Simulation summary

Within HSE06+D3(BJ)//r2SCAN+rVV10, a cluster of 6 Al atoms on the bare GaAs(110) surface (unreacted adsorbed state) (remark: the same calculation in r2SCAN+rVV10 missed its lab check; the flat form isn't level) is found to have an energy of the heaped or upright form less the flat-lying form of 0.57 eV.
bulk rock salt (Fm-3m) AlN was studied in one-shot HSE06 on r2SCAN+rVV10 orbitals and geometries (remark: not checked against measurements), where its excess energy over wurtzite bulk (P63mc) equals 314.4 meV per cation.
Within DFT (PBEsol), MgGa in #88 (r²SCAN geometry) is found to have a ballistic conductance per unit area across the (001) plane of 0.398 ×10¹⁵ S/m², a ballistic conductance per unit area across the (100) plane of 0.536 ×10¹⁵ S/m², a ballistic conductance per unit area across the (110) plane of 0.533 ×10¹⁵ S/m², a ballistic conductance per unit area across the (101) plane of 0.422 ×10¹⁵ S/m² and a ballistic conductance per unit area across the (111) plane of 0.437 ×10¹⁵ S/m².
Within ωB97M-V//ωB97X-D3(BJ), the gas-phase dissociative electron attachment e⁻ + AlCl(NCO) → AlCl⁻ + NCO (remark: not checked against measurements) is found to have a 0 K thermochemical limit for the reaction of 2.94 eV.
A surface O atom (bonded to 3 Hf, and to Sn of the adsorbate; 1.1 Å below the adsorbate-free surface's top heavy atom) beside reacted Sn(NMe2)4 (turned into C8H25N4Sn (with H from the slab, on Hf and O)) on HfO2(-111) (monoclinic, hydroxylated, 2.3 terminal OH nm⁻² + 2.3 bridging OH nm⁻²) (adsorbed at an areal density of 0.76/nm²) was studied in r2SCAN on r2SCAN+rVV10 geometries (remark: other products may be lower), where its Bader charge on O in the ground state equals -1.35 e and its final-state partial charge on O from Bader analysis, including the charge of the core hole equals -0.83 e.
Within LAK on r2SCAN geometries, an In atom (bonded to 6 O; to 5 O without the defect; 2.50 Å from the defect) at interstitial H (charge -1; as a hydroxyl; nearest metals In at 2.5 Å, In at 2.7 Å, Zn at 2.7 Å, In at 2.7 Å and In at 2.9 Å) in underdense amorphous InGaZnO4 of density 5.53 g/cm³ (remark: such values missed their lab check, which had only other elements; a learned potential made the glass; metals trap two of the electrons, and in HSE06 such forms are almost never as stable as charge +1; includes a lasting rearrangement of the glass) is found to have a ¹¹⁵In nuclear quadrupole coupling constant (C_Q) of -160 MHz.
An O interstitial defect (O_i) in 4H-SiC (4H polytype, charge -1, spin 1/2, about Cs symmetry, nucleus: C with 4 Si at 1.89 to 1.90 Å, 3.52 Å from the atom with the most spin, mean of 2 alike) was studied in HSE06 hybrid DFT (remark: this charge is never the stable one; probably depends on the cell's size), where its ¹³C hyperfine A-tensor eigenvalue closest to zero equals 40.6 MHz, its principal ¹³C hyperfine coupling constant of intermediate magnitude equals 40.8 MHz, its ¹³C hyperfine principal value A_zz (largest in magnitude) equals 41.1 MHz and its core spin-polarisation contribution to the ¹³C Fermi contact term equals 1.19 MHz.
Within HSE06 hybrid DFT, the B-C pair (B_Si–C_Si) in beta-Si3N4 (charge +1, spin 1, about Cs symmetry, nucleus: N with 3 Si at 1.73 to 1.75 Å, 2.79 Å from the atom with the most spin, mean of 2 alike) is found to have a ¹⁴N Fermi contact hyperfine constant of 2.40 MHz, a nitrogen-14 anisotropic hyperfine parameter (A∥ − a)/2 of 1.68 MHz, a quadrupolar coupling constant C_Q for nitrogen-14 of -1.97 MHz, a η_Q of 0.23, an atomic spin population (Voronoi partitioning) of 0.053 electrons and a s-orbital spin population in the atom's PAW sphere of 0.002 electrons.
missing N atom near the interface of a Si4O5N2 film on Si(001) (distance to interface 2 = 1.0 Å, in a-Si4O5N2, Si coordination number 3) was studied in HSE06 hybrid DFT (remark: one site in one model; one charge is only metastable; the defect moves or rebonds away from this site; this method missed its lab check), where its thermodynamic charge-state transition energy (0/-1) from the top of the silicon valence band equals 1.26 eV, its (0/-1) charge transition level below the CBM of Si equals -0.13 eV, its 0/-1 CTL referenced to the VBM of amorphous Si4O5N2 equals 3.50 eV and its (0/-1) charge transition level below the CBM of amorphous Si4O5N2 equals 2.50 eV.
A surface O atom (bonded to H and 2 Al, and to Ti of the adsorbate; donating 2 H bonds to O; level with the adsorbate-free surface's top heavy atom; one of 3 alike) beside intact adsorbed TiBr4 on (0001)-oriented α-Al2O3 with its surface hydroxylated to 15.3 bridging OH per nm² (adsorbed at an areal density of 0.73/nm²) was studied in r2SCAN+rVV10, where its bond distance R(O–H) equals 0.98 Å, its shortest O–Al bond equals 1.90 Å, its longest O–Al bond equals 1.99 Å, its distance from surface O to the bonded Ti atom of the adsorbate equals 2.17 Å and its min. donated HB length (H···O) equals 2.02 Å.
Within r2SCAN+rVV10, the band of the O-H stretch of OH bonded to Ta (3 modes per cell) on amorphous Ta2O5 slab bearing 4.7 OH per square nanometer of surface (slab model with a cell area of 1.3 nm²) (remark: such values missed their lab check in r2SCAN+rVV10; one small patch, and a learned potential made the glass) is found to have a mean harmonic wavenumber weighted by IR intensity of 3833 cm^-1, a 0→1 transition wavenumber (Morse oscillator estimate) of 3647 cm^-1 and a harmonic wavenumber ν̃ of the deuterated analogue (D instead of H) of 2791 cm^-1.
Within a collision-limit estimate on r2SCAN-D4//PBE0-D3(BJ), the gas-phase reaction SiCl3(iPr-amd) → SiCl3 + iPr-amd (iPr-amd: N,N'-diisopropylacetamidinato) (remark: not checked against measurements) is found to have a log10 of the upper-bound first-order rate constant (s⁻¹) in the high-pressure limit at 200 °C of -20.5, a log10 of the upper-bound first-order rate constant (s⁻¹) in the high-pressure limit at 300 °C of -13.3 and a log10 of the upper-bound first-order rate constant (s⁻¹) in the high-pressure limit at 400 °C of -8.2.
Within transition-state theory on HSE06-D3(BJ)//r2SCAN+rVV10, the reaction Ru(tmm)(CO)3 → Ru(tmm)(CO)2* + CO (Ru(tmm)(CO)3 = tricarbonyl(trimethylenemethane)ruthenium) on Si(100)-(2×1) with H-Si-Si-H surface dimers (one H per dimer atom) (supercell area 1.18 nm², p_gas = 10 Pa) (remark: r2SCAN+rVV10 missed its lab check on sticking probabilities; with estimated vibrations) is found to have an E_a(from adsorbed state, 250 °C) in the Arrhenius rate law of 1.66 eV, a base-10 logarithm of the unimolecular rate constant from the adsorbed state in s⁻¹ at 250 °C of -2.2, a lg(k_rev/s⁻¹), T = 250 °C of 2.0 and a lg of the reactive collision probability at the surface at 250 °C of -15.5.
clean and atomically smooth fcc Cu(332) surface (primitive surface unit cell) was studied in LAK + Boltzmann transport (remark: the same calculation in r2SCAN missed its lab check), where its 1 − p, with p the Fuchs specularity parameter (0 for specular reflection) equals 0.326, its direction-averaged (ρ − ρ_bulk)·d per surface of a thick film equals 3.88 μΩ cm nm, its (ρ − ρ_bulk)·d per surface of a thick film, current parallel to [1-10] equals 1.93 μΩ cm nm, its (ρ − ρ_bulk)·d per surface of a thick film, current parallel to [11-3] equals 5.84 μΩ cm nm, its diffuse scattering fraction 1 - p before relaxation (0 for specular scattering) equals 0.322 and its (ρ − ρ_bulk)·d per surface of a thick film in the fully diffuse limit equals 11.91 μΩ cm nm.
Within r2SCAN+rVV10, w-Al0.750Sc0.125Y0.125N with a 180° domain wall on (11-20) (armchair polarity-inversion boundary, single sample of random alloy occupancy over 240 sites) (remark: not checked against measurements) is found to have a DW energy of 242 mJ/m² and an average domain wall migration barrier per unit area for a one-step advance of a flat wall of 206 mJ/m².
Within rev-vdW-DF2, Ru(0001) with one top-layer Ru atom replaced by Ag is found to have an Ag z-coordinate relative to the top atoms of the clean slab (positive towards vacuum) of 0.44 Å, an Ag off-centering distance of 0.44 Å, an Ag–Ru NN distance of 2.81 Å, a q_Bader(Ag) of -0.14 e and a largest atomic displacement in the host lattice of 0.07 Å.
Within ωB97M-V//ωB97X-D3(BJ), the vapor-phase conversion of PtCl2(CO) into PtH(NH2)Cl2(CO) via NH3 oxidative addition (remark: this method missed its lab check on transition metals' reaction enthalpies) is found to have a ΔH of reaction at 298 K of 26.7 kJ/mol, a Gibbs free energy of the products relative to the reactants at 100 °C and 1 bar of 83.9 kJ/mol, a Gibbs free energy of the products relative to the reactants at 200 °C and 1 bar of 98.9 kJ/mol, a Gibbs free energy of the products relative to the reactants at 300 °C and 1 bar of 113.6 kJ/mol and a Gibbs free energy of the products relative to the reactants at 400 °C and 1 bar of 128.0 kJ/mol.
Rh in #225 (shear plane (111), shear direction [11-2], remaining stresses zero) was studied in r2SCAN meta-GGA (remark: this method missed its lab check), where its theoretical strength in shear τ_th (first local maximum of the Cauchy stress) equals 12.4 GPa and its ratio of ideal shear strength to shear modulus equals 0.086.
Within rev-vdW-DF2, the reaction Si2H6* → 2 SiH3* on Mo/Si-terminated tetragonal MoSi2(110) (remark: not checked against measurements; an adsorbate has partly split) is found to have a ΔE of reaction with adsorbates at infinite separation of 0.00 eV.
a W(110)/m-ZrO2(001) (P21/c)/W(110) capacitor under short-circuit boundary conditions (8 cation planes thick, clamped to the polar phase's lattice, twofold axis a along the polar phase's long axis, bcc W strained to fit the film, abrupt single-domain model) was studied in HSE06 band edges on the r2SCAN+rVV10 line-up (remark: this method missed its lab check), where its n-type Schottky barrier height Φ_Bn (mean of the two interfaces) equals 1.28 eV and its p-type SBH (average of both contacts) equals 4.00 eV.
The reaction GaI2* + F* + SiI4(g) → GaI3* + SiFI3(g) at a top Ga atom (originally bonded to 5 F) on 5-coordinated surface site of GaF3 (01-12) (in-plane supercell area: 2.01 nm2) was studied in ωB97M-V//r2SCAN+rVV10 (remark: not checked against measurements; a state may be metastable), where its reaction energy of the ligand's uptake equals 0.18 eV.
the gas-phase ion-pair formation e⁻ + Sb(vinyl)2 → Sb(vinyl)⁺ + C2H3⁻ + e⁻ was studied in B2GP-PLYP-D3(BJ)//ωB97X-D3(BJ) (remark: not checked against measurements), where its 0 K thermochemical limit for the reaction equals 9.84 eV.
An N atom (in C8H25N4Zr; bonded to 2 C and Zr; one of 3 alike) of reacted Zr(NMe2)4 (turned into C8H25N4Zr (with H from the slab, on O)) on α-quartz SiO2(0001) with a geminal silanol density of 9.7 nm⁻² (adsorbed at an areal density of 0.70/nm²) was studied in HSE06 ΔSCF on r2SCAN+rVV10 geometries (remark: its lab check passed, but had no case like this; other products may be lower), where its N 1s BE (vs. E_vac of the adsorbate-free surface, one-point calibration to experiment) equals 402.63 eV.
Within PBE0-D3(BJ)//ωB97X-D3(BJ), gaseous Nb(NtBu)H (name: (tert-butylimido)hydridoniobium) (remark: the singlet is spin-contaminated, so the true gap is probably about twice this) is found to have a singlet energy relative to the triplet (without ZPE) of 0.29 eV.
Within optB88-vdW//rev-vdW-DF2, SiCl3 adsorbed on the (110) facet of Mo5Si3 with Si as the terminating layer (remark: the same calculation in rev-vdW-DF2 missed its lab check; some starts fell apart, so it may be short-lived) is found to have an E_f [HCl(g)/SiH4(g)/H2(g) reference] of -3.65 eV.
The etch step HCl(g) → Cl (on 3 Re) + H (on 3 Re) (HCl breaking its H-Cl bond) on pristine Re(0001) surface (in-plane supercell area: 1.05 nm2) was studied in RPBE//r2SCAN+rVV10 (remark: not checked against measurements), where its adsorption energy before reaction (negative if bound) equals 0.14 eV and its reaction energy from the separated reactants to the product equals -1.64 eV.
Within r2SCAN with semicore states, an O atom (bonded to 1 In, 1 Ga and 2 Zn at 1.92 to 2.11 Å) in amorphous mixed oxide of indium, gallium and zinc in the atomic proportions 2:1:1 (quenched, defect-free, sample ID 1) (remark: such values missed their lab check; a learned potential made the glass) is found to have a C_Q (e²qQ/h) of ¹⁷O of 2.87 MHz.
Within HSE06 hybrid DFT, Ge replacing P (Ge_P) in zinc-blende AlP (remark: not checked against measurements) is found to have a zero-phonon line for electron capture in charge state 0 of 1.42 eV, an E_rel (e⁻ capture at q = 0) of 0.41 eV, a mean phonon energy ħω for electron capture at q = 0 of 43 meV, a lower bound on the HR factor for electron capture at charge 0 of 9.5, a configuration-coordinate crossing-point barrier for electron capture by the 0 charge state of 0.62 eV and a vertical emission energy for radiative electron capture by the 0 state of 1.01 eV.
Within HSE06 hybrid DFT, Cl interstitial in amorphous In-Ga-Zn-O (In:Ga:Zn = 1:3:2) (at a site where it rests at charge -1 as a chloride ion, with Cl bonded to Ga at 2.52 Å, Ga at 2.59 Å, Zn at 2.67 Å, Fermi level at the conduction band minimum, against ½Cl2) (remark: a learned potential made the glass; not checked against measurements; one site in one model) is found to have a ΔE_f (charge -1) of -0.85 eV.
Within ωB97M-V//ωB97X-D3(BJ), electron-impact ion-pair formation from gas-phase Ir(CO)(NH3) producing Ir(CO)⁻ and NH3⁺ (remark: not checked against measurements; unsure, as CCSD(T) disagrees; includes a large, rough spin-orbit shift) is found to have a 0 K thermochemical limit for the reaction of 10.99 eV.
the product complex of the gas-phase silylation Mo(N(CH3)2)4 + SiH4 → Mo(N(CH3)2)3(SiH3) + HN(CH3)2 (multiplicity: singlet) was studied in ωB97X-D3(BJ), where its hydrogen–nitrogen distance for the bond that the reaction forms equals 1.01 Å and its H-N Mayer bond order (bond formed by the reaction) equals 0.93.
Within r2SCAN+rVV10, tricarbonyl(trimethylenemethane)ruthenium adsorbed on a full inhibitor layer of (dimethylamino)trimethylsilane (bound by SiMe3(NMe2) + H* → SiC3H9* + C2H7N; 2.7 per nm²), less one molecule per cell, on a-MoO3 surface (4.1 OH nm⁻²) representing the native oxide of molybdenum (1.46 nm² periodic slab model) (remark: a structure isn't fully relaxed; one patch of a glass that a learned potential made) is found to have a closest approach of the molecule's O to any surface Mo atom of 3.18 Å, a h(Ru) of the precursor above the uppermost heavy atom of the unperturbed layer of -1.4 Å and a net charge of the adsorbed molecule by Bader charge analysis of 0.01 e.